Simulation summary

Crystal  Case  Functional  Remark  Oxygen K-edge photoabsorption onset (defined by σ reaching 0.25 Mb) [eV]  Centroid energy of the O K-edge absorption spectrum between 528 and 548 eV [eV]  O K-edge absorption peak energy (single peak) [eV]
reduced-density amorphous InGaZnO4 (ρ = 5.24 g cm⁻³)  O atom (neighbours Ga at 1.80 Å (which has 4 O), Zn at 1.95 Å (4 O), Ga at 1.95 Å (5 O)), defect-free, quenched sample 2, 1 eV broadening, energy scale calibrated to ZnO's measured peak  LAK with a full core hole on r2SCAN geometries  such values missed their lab check; a learned potential made the glass  532.28  538.41  534.9